| Formula | Symmetry | System | Theory | Result |
|---|---|---|---|---|
| monoclinic NbTe2 | C2/m | Cd substituting for Nb (site 2 of 2), 1 in 9 | r²SCAN | lattice constant a 14.99 Å; lattice constant b 3.767 Å; lattice constant c 9.460 Å; mean distance from the doped site to its 6 nearest neighbours 2.929 Å; change in volume per atom 1.174 % |
| RuPtNi2 | I-4m2 | - | r²SCAN | lattice constant a 3.637 Å; lattice constant c 7.531 Å; density 13.79 g/cm³; mean distance to the nearest neighbour 2.571 Å; shortest distance between two atoms 2.571 Å |
| WFeIr6 | P4/mmm | Pt substituting for Ir (site 2 of 2), 1 in 24 | PBEsol | lattice constant a 5.404 Å; lattice constant c 3.825 Å; mean distance from the doped site to its 12 nearest neighbours 2.717 Å; change in volume per atom 0.210 % |
| In2AlN2As | P3m1 | Si substituting for As, 1 in 4 | r²SCAN | lattice constant a 3.651 Å; lattice constant c 9.141 Å; mean distance from the doped site to its 4 nearest neighbours 2.437 Å; change in volume per atom -0.258 % |
| Hf5Ti2C3N4 | R3m, No. 160 | germanium-on-carbon substitution (next to 3 Hf and 3 Ti), 11.1% Ge doping | r²SCAN | lattice constant a 3.216 Å; lattice constant c 54.70 Å; mean distance from the doped site to its 6 nearest neighbours 2.456 Å; change in volume per atom 2.522 % |
| WMoCu2Al8 | P312, No. 149 | gallium-on-aluminum substitution (next to 6 Al, 3 Cu and 3 W), on 1 of 24 sublattice sites | r²SCAN | lattice constant a 4.888 Å; lattice constant c 8.509 Å; mean distance from the doped site to its 12 nearest neighbours 2.763 Å; change in volume per atom 0.026 % |
| hexagonal Ti5Si3 | - | tungsten-on-silicon substitution, on 1 of 12 sublattice sites | r²SCAN | lattice constant a 7.471 Å; lattice constant c 5.136 Å; mean distance from the doped site to its 11 nearest neighbours 2.711 Å; change in volume per atom 1.171 % |
| In4Al2N3P3 | Cm | S substituting for P (next to 2 Al and 2 In), 1 in 9 | r²SCAN | lattice constant a 6.432 Å; lattice constant b 11.15 Å; lattice constant c 6.160 Å; mean distance from the doped site to its 4 nearest neighbours 2.445 Å; change in volume per atom 0.318 % |